Calculated properties

Calculations on the dissociation of adsorbed AlH(CH3)2 into adsorbed Al(CH3)2 and H on Al/Co-terminated CoAl(110) with 6.6 preadsorbed Cl atoms per nm² (supercell area of 0.91 nm²) with optB88-vdW//rev-vdW-DF2 (remark: this method puts whole depositions too far uphill) yield a reaction energy with each species adsorbed separately of -0.31 eV.